TiSnS2 in R-3m / r²SCAN / shortest Ti–S bond length 2.43 Å / shortest Sn–S bond length 2.81 Å
KPuO$_2$ in R$\bar{3}$m / r2SCAN+U / shortest Pu–O bond length 2.40 Å / shortest K–O bond length 2.83 Å
C8H6BrNS2 in P2_1 / r2SCAN+rVV10 / shortest C–H bond length 1.08 Å / shortest C–N bond length 1.30 Å / closest C–C contact distance 1.39 Å / shortest C–S bond length 1.73 Å / shortest C–Br bond length 1.90 Å
K$_5$SnAs$_3$ in P2$_1$/c / r2SCAN+rVV10 / shortest Sn–As bond length 2.63 Å / shortest K–As bond length 3.28 Å
SrRhCuAs$_2$ in I$\bar{4}$m2 / r²SCAN / shortest Cu–As bond length 2.45 Å / shortest Rh–As bond length 2.45 Å / shortest Sr–As bond length 3.32 Å
BaSrMgSbAs in Cmc2$_1$ / r2SCAN+rVV10 / shortest Mg–As bond length 2.70 Å / shortest Mg–Sb bond length 2.96 Å / shortest Sr–As bond length 3.12 Å / shortest Ba–As bond length 3.22 Å
YVSe$_2$S$_2$ in P$\bar{1}$ / r2SCAN+rVV10 / shortest V–S bond length 2.15 Å / shortest V–Se bond length 2.23 Å / shortest Y–S bond length 2.76 Å
LiNiU$_2$S$_5$ in Cmc2$_1$ / r²SCAN / shortest Ni–S bond length 2.18 Å / shortest Li–S bond length 2.50 Å / shortest U–S bond length 2.78 Å
CaIrZnGa in Cmc21 / r²SCAN / shortest Ir–Ga bond length 2.52 Å / shortest Ir–Zn bond length 2.57 Å / shortest Ca–Ir bond length 2.92 Å
CaYCu3 in Cmcm / r²SCAN / closest Cu–Cu contact distance 2.37 Å / shortest Ca–Cu bond length 2.92 Å / shortest Y–Cu bond length 2.99 Å
Ba4PtHgI2 in P2/m / r2SCAN+rVV10 / shortest Ba–Pt bond length 3.12 Å / shortest Ba–Hg bond length 3.32 Å / shortest Ba–I bond length 3.62 Å
Ti3SiC in Pnma / r²SCAN / shortest Ti–C bond length 2.08 Å / shortest Ti–Si bond length 2.61 Å
Fe$_{10}$GaB$_3$ in Fm$\bar{3}$m / r²SCAN / shortest Fe–B bond length 2.10 Å / shortest Fe–Ga bond length 2.49 Å
MgPd$_6$As in P4/mmm / r²SCAN / shortest Mg–Pd bond length 2.76 Å / shortest Pd–As bond length 2.76 Å / closest Pd–Pd contact distance 2.76 Å
Li$_3$Sm$_2$DySe$_6$ in C2/m / r²SCAN / shortest Li–Se bond length 2.83 Å / shortest Dy–Se bond length 2.86 Å / shortest Sm–Se bond length 2.91 Å
Sr$_5$Zn$_3$ in I4/mcm / r²SCAN / closest Zn–Zn contact distance 2.46 Å / shortest Sr–Zn bond length 3.34 Å
C$_{15}$H$_9$BF$_2$O$_3$ in P$\bar{1}$ / r2SCAN+rVV10 / shortest C–H bond length 1.08 Å / shortest C–O bond length 1.29 Å / shortest B–F bond length 1.37 Å / closest C–C contact distance 1.37 Å
Fe3O2F4 in C2 / r2SCAN+U / shortest Fe–O bond length 1.88 Å / shortest Fe–F bond length 1.99 Å
CaMg$_9$Zn$_2$ in I4$_1$/amd / r²SCAN / shortest Mg–Zn bond length 2.85 Å / closest Mg–Mg contact distance 2.94 Å / shortest Ca–Mg bond length 3.65 Å
Zr2RuGe2 in C2/m / r²SCAN / shortest Ru–Ge bond length 2.39 Å / shortest Zr–Ge bond length 2.77 Å
Ta$_2$RuPt in C2/m / r²SCAN / shortest Ta–Ru bond length 2.71 Å / shortest Ta–Pt bond length 2.72 Å
MgHf in P$\bar{3}$m1 / r²SCAN / closest Hf–Hf contact distance 3.03 Å / closest Mg–Mg contact distance 3.19 Å
YMg$_4$Ga$_2$ in P4$_2$/mnm / r²SCAN / shortest Mg–Ga bond length 2.73 Å / shortest Y–Ga bond length 3.18 Å
HfTi$_3$Mn$_2$ in P4/mmm / r²SCAN / shortest Ti–Mn bond length 2.66 Å / shortest Hf–Ti bond length 3.00 Å
YNi$_3$AlB in P6/mmm / r²SCAN / shortest Ni–B bond length 2.02 Å / shortest Ni–Al bond length 2.47 Å / shortest Y–Ni bond length 2.92 Å / shortest Y–Al bond length 2.99 Å
Pr$_3$Mn$_4$Sn$_4$ in Immm / r²SCAN / shortest Mn–Sn bond length 2.78 Å / shortest Pr–Sn bond length 3.26 Å
LaMnCuSi$_2$ in I$\bar{4}$m2 / r²SCAN / shortest Cu–Si bond length 2.47 Å / shortest Mn–Si bond length 2.47 Å / closest Si–Si contact distance 2.47 Å / shortest La–Si bond length 3.20 Å
Ti$_2$RhSi$_2$ in P4/mbm / r²SCAN / shortest Rh–Si bond length 2.37 Å / shortest Ti–Si bond length 2.59 Å
Ba6Ag2AuI3 in C2/m / r2SCAN+rVV10 / shortest Ba–Au bond length 3.25 Å / shortest Ba–Ag bond length 3.31 Å / shortest Ba–I bond length 3.67 Å
BaAcCrO$_4$ in I4mm / r2SCAN+U / shortest Cr–O bond length 1.99 Å / shortest Ac–O bond length 2.57 Å / shortest Ba–O bond length 2.63 Å
Rb$_2$La$_2$PuO$_6$ in C2/m / r²SCAN / shortest Pu–O bond length 2.20 Å / shortest La–O bond length 2.39 Å / shortest Rb–O bond length 2.97 Å
CsK$_4$Ag$_3$F$_{12}$ in Im$\bar{3}$ / r²SCAN / shortest Ag–F bond length 2.02 Å / shortest K–F bond length 2.58 Å / shortest Cs–F bond length 3.38 Å